First-principles data

An ordered monolayer of the carboxylic acid C9H18O2 (R-COOH → RCOO* + H*, R = octyl, H* on a surface anion) on pristine α-Al2O3(0001) (packing density 5.11 molecules/nm², 1 per supercell) was studied in rev-vdW-DF2, where its no. of gauche bonds in tails equals 0 per cell, its average number of bonds anchoring the adsorbate to the surface equals 1 per molecule and its length of the bond between the molecule's oxygen atom and the surface aluminum atom equals 1.79 Å.

Within ωB97X-D3(BJ), gaseous AuMe2⁺ (singlet, cation of: dimethylgold) is found to have a distance from the gold centre to a ligand carbon atom of 2.032 Å and a C–Au–C valence angle of 91 deg.

A W dopant on a Si site in 4H-carborundum (4H, Si(k) site, neutral charge state, 2 unpaired electrons) was studied in hybrid DFT (HSE06) (remark: from a small supercell, whose images affect the defect strongly), where its tungsten–carbon distance for the 3 closest carbon neighbors equals 2.01 Å, its spring constant along the W–C axis for each of the 3 nearest C atoms equals 15.5 eV/Å², its 4th shortest W–C interatomic distance equals 2.07 Å and its bond-stretching force constant k between W and its 4th closest C atom equals 11.6 eV/Å².

Within DFT (r2SCAN), polar orthorhombic (Pca21) HfO2 with Lu on 6.25% of the cation sites and Ta on 6.25% of the cation sites (stress-free, one quasi-random Hf28Lu2Ta2O64 cell, uniform polarization reversal with the polar and spacer layers swapping roles) (remark: not checked against measurements; another path to the same state is lower) is found to have a ferroelectric switching energy barrier of 56.6 meV per formula unit.

the gas-phase ligand exchange Ir(acac)(CO)2 + AlH3 → IrH(CO)2 + AlH2(acac) (acac: acetylacetonate) was studied in r2SCAN-D4//ωB97X-D3(BJ) (remark: not checked against measurements), where its enthalpy of reaction at 298 K equals -71.8 kJ/mol.

Within DFT (r2SCAN), the (21-33) TB in hcp-Re (remark: this method missed its lab check) is found to have a GBE of 1.503 J m-2 and an areal excess volume of 0.12 Å.

Within ωB97M-V//ωB97X-D3(BJ), the reaction of TiCl4 with SiH2Cl2 to form Ti(SiHCl2)Cl3 and HCl in the gas phase (remark: not checked against measurements) is found to have an enthalpy of reaction at 298 K of 147.7 kJ/mol, a ΔG_rxn (100 °C, 1 bar) of 148.3 kJ/mol, a ΔG_rxn (200 °C, 1 bar) of 149.8 kJ/mol, a ΔG_rxn (300 °C, 1 bar) of 151.4 kJ/mol and a ΔG_rxn (400 °C, 1 bar) of 153.1 kJ/mol.

a single Cl-for-O substitution in amorphous-phase InGaZnO4 (oxygen position formerly bound to one gallium (1.92 Å) and three zinc atoms (1.94, 1.99, 2.06 Å)) was studied in hybrid DFT (HSE06) (remark: a learned potential made the glass; not checked against measurements; one site in one model), where its E_c − ε(+1/-1) equals -1.18 eV.